Simulation summary

DFT-LDA predicts that NaLiTiCrSe₄ (space group P2/m) (1 + 1 superlattice) has a net magnetic moment μ of 0.49 Bohr magnetons per atom. PBEsol+SOC gives FeNiAu₂ intermetallic (space group P4mm) a net magnetic moment μ of 0.84 Bohr magnetons per atom.